niobium monofluoride (P21/c, monoclinic) was studied in r²SCAN, where its density equals 4.98 g cm⁻³, its energy above the convex hull of competing phases equals 95 meV per atom, its cohesive energy equals 5.68 eV atom⁻¹ and its DOS(EF) equals 0.11 per eV per atom.
Y2Mg4C3Se (P2/c) was studied in r²SCAN, where its density equals 3.49 g cm⁻³, its energy above the convex hull of competing phases equals 86 meV per atom, its cohesive energy equals 4.53 eV atom⁻¹ and its DOS(EF) equals 0.31 per eV per atom.
Li2TaO3 (Pmc21) was studied in r²SCAN, where its density equals 7.19 g cm⁻³, its energy above the convex hull of competing phases equals 24 meV per atom and its cohesive energy equals 5.92 eV atom⁻¹.
Au2RuO5 (Imma, orthorhombic) was studied in r²SCAN, where its density equals 8.24 g cm⁻³, its energy above the convex hull of competing phases equals 37 meV per atom, its cohesive energy equals 3.92 eV atom⁻¹ and its DOS(EF) equals 0.07 per eV per atom.
Pd8Si (Cmcm) was studied in r²SCAN, where its density equals 11.01 g cm⁻³, its energy above the convex hull of competing phases equals -3 meV per atom, its cohesive energy equals 4.44 eV atom⁻¹ and its DOS(EF) equals 0.61 per eV per atom.
IrWSe5 (P-3, trigonal) was studied in r²SCAN+rVV10, where its density equals 8.20 g cm⁻³, its energy above the convex hull of competing phases equals 99 meV per atom and its cohesive energy equals 4.57 eV atom⁻¹.
Within r²SCAN+rVV10, PdHf2O6 (Pca21, orthorhombic) is found to have a density of 9.26 g cm⁻³, an energy above the convex hull of competing phases of 34 meV per atom and a cohesive energy of 6.59 eV atom⁻¹.
Within r²SCAN, Fe2Co3Sn (P-3m1, trigonal) is found to have a density of 8.86 g cm⁻³, an energy above the convex hull of competing phases of 58 meV per atom, a cohesive energy of 4.55 eV atom⁻¹ and a DOS(EF) of 0.16 per eV per atom.
TaN (P-6) was studied in r²SCAN, where its density equals 14.65 g cm⁻³, its cohesive energy equals 7.70 eV atom⁻¹ and its DOS(EF) equals 0.06 per eV per atom. Experimentally, TaN (hexagonal, P-62m) has a cohesive energy of 7.8 eV per atom (atomization enthalpy at 298 K, thermochemical cycle). Experimentally, TaN (ε, hexagonal, P-62m) has a density of 14.3 g/cm³.
OsZn3 (P63/mmc, hexagonal) was studied in r²SCAN, where its density equals 11.83 g cm⁻³, its cohesive energy equals 3.04 eV atom⁻¹ and its DOS(EF) equals 0.351 per eV per atom.
TaNF2 (P21/m, monoclinic) was studied in r²SCAN+rVV10, where its density equals 8.15 g cm⁻³, its energy above the convex hull of competing phases equals 36 meV per atom and its cohesive energy equals 6.31 eV atom⁻¹.
ThCo2 (R-3m, rhombohedral) was studied in r²SCAN, where its density equals 11.93 g cm⁻³ and its cohesive energy equals 5.16 eV atom⁻¹.
Within r²SCAN+rVV10, BaSr3Ag4Bi4 (C2/m, monoclinic) is found to have a density of 7.59 g cm⁻³, an energy above the convex hull of competing phases of 4 meV per atom, a cohesive energy of 3.29 eV atom⁻¹ and a DOS(EF) of 0.01 per eV per atom.
Within r²SCAN+rVV10, ZrWTe4 (P-1, triclinic) is found to have a density of 7.43 g cm⁻³, an energy above the convex hull of competing phases of 10 meV per atom, a cohesive energy of 4.64 eV atom⁻¹ and a DOS(EF) of 0.15 per eV per atom.
Ge2N (P-1) was studied in r²SCAN, where its density equals 5.12 g cm⁻³, its energy above the convex hull of competing phases equals 88 meV per atom and its cohesive energy equals 4.19 eV atom⁻¹.
Hf2TiN4 (Pnma, orthorhombic) was studied in r²SCAN+rVV10, where its density equals 8.93 g cm⁻³, its energy above the convex hull of competing phases equals 23 meV per atom and its cohesive energy equals 7.22 eV atom⁻¹.